Computed values

According to r²SCAN-D4//ωB97X-D3(BJ), the gas-phase ligand exchange Ir(acac)(cod) + TiCl4 → Ir(cod)Cl + Ti(acac)Cl3 (acac: acetylacetonate, cod: 1,5-cyclooctadiene) (remark: not checked against measurements) has a transition-state enthalpy at 298 K (relative to the separated reactants, singlet path, step 2 of 2) of 4.3 kJ/mol.
At the PW6B95-D3(BJ)//ωB97X-D3(BJ) level, the gas-phase reaction Ta(OH)2I3 + H2O → Ta(OH)3I2 + HI (remark: the same calculation in ωB97M-V missed its lab check on activation energies) shows a transition-state enthalpy at 298 K (relative to the separated reactants, singlet path, step 1 of 2) of -4.1 kJ/mol.